hydrogen-occupied oxygen vacancy (one H) in a-In-Ga-Zn-O, metal atomic ratio In:Ga:Zn = 1:1:4, site mean by DFT-r2SCAN (remark: a learned potential made the glass; not checked against measurements) => ΔEr per H, empty vacancy (charge 0) + H2(g) → filled vacancy (charge +1), Fermi level at the conduction-band minimum, negative = exothermic -0.54 eV, ΔEr per H, empty vacancy (charge +2) + H2(g) → filled vacancy (charge +1), Fermi level at the conduction-band minimum, negative = exothermic -0.54 eV
a-InGaZnO (In:Ga:Zn = 4:2:3), O atom (bonded to 1 In and 3 Zn at 1.96 to 2.18 Å), pristine, quenched model 6 by HSE06 on r²SCAN geometries (remark: such values missed their lab check; a learned potential made the glass) => ¹⁷O quadrupole coupling C_Q (eQV_zz/h) 1.40 MHz
Si(110), with one H on each top Si atom, etch step (*Si)(*SiH)2SiF + HF(g) + HF(g) → (*Si)(*SiH)SiF2 + *SiH2 + HF(g) (HF breaking the Si-Si chain bond, with a second HF as the proton's relay), 1.25 nm² cell by HSE06-D3(BJ)//r²SCAN+rVV10 with a ωB97M-V cluster correction (remark: not checked against measurements) => E_coads (both molecules before reaction, negative when bound) -0.64 eV, overall reaction energy (isolated reactants to isolated products) -0.44 eV, ΔE (separated reactants → adsorbed products) -0.67 eV, desorption energy of the gas-phase product 0.23 eV
gas-phase ion-pair formation e⁻ + Rh(MeCp)(CO) → Rh(CO)⁺ + MeCp⁻ + e⁻ by B2GP-PLYP-D3(BJ)//ωB97X-D3(BJ) (remark: not checked against measurements; a ground state's spin is unsure) => thermochemical threshold at 0 K 9.54 eV
CuAl2 (space group I4/mcm), free-standing 2.83 nm thick (110) film, 27 atomic layers, both faces Al-terminated and cut 0.77 Å above the next Cu layer, 300 K, current along [1-1-1] by PBEsol on rescaled r²SCAN geometries (remark: not checked against measurements) => G_ball/W (ΔEF = -0.2 eV) 31.8 G₀/nm, G_ball/W (ΔEF = -0.1 eV) 31.7 G₀/nm, G_ball/W (ΔEF = +0.1 eV) 31.4 G₀/nm, G_ball/W (ΔEF = +0.2 eV) 30.5 G₀/nm
Al in place of one Ti atom in the top plane of the Si/Ti-terminated C54-TiSi2(131) surface, axis convention a < b < c by rev-vdW-DF2 => Al height above the topmost atoms of the clean surface -0.29 Å, Δr(Al) relative to the lattice site 0.25 Å, r(Al–nearest Si) 2.57 Å, r(Al–nearest Ti) 2.93 Å, Bader effective charge of Al 1.24 e, max. host atom displacement 0.22 Å
amorphous Al2O3 with 7.2 OH per nm², reaction O-H* + AlMe2(OiPr) → O-AlMe2* + iPrOH (AlMe2(OiPr) = isopropoxodimethylaluminium) at a full inhibitor layer of (dimethylamino)trimethylsilane (bound by SiMe3(NMe2) + H* → SiC3H9* + C2H7N; 2.7 per nm²), 1.11 nm² cell by ωB97M-V//r²SCAN+rVV10 (remark: not checked against measurements; one patch of a glass that a learned potential made; the slab has a lower form; the top may be a constrained point on the way into the layer) => transition-state energy referenced to the reactants at infinite separation -0.53 eV, ETS(inhibited) − ETS(uninhibited), each at its best site 1.79 eV
monoclinic InGaZnO4 (space group P2/m), gallium-site vacancy next to hafnium replacing indium, Ga and Zn ordered in rows, charge -1, spin 1/2, on the In site with 6 O at a mean 2.19 Å, about C1 symmetry, nucleus: Zn with 4 O at 1.95 to 2.00 Å, 1.96 Å from the atom with the most spin, the higher in isotropic coupling's size of 2 such by PBEsol on HSE06 geometries (remark: the sign means little, as η is near 1) => ⁶⁷Zn quadrupolar coupling constant CQ 8.47 MHz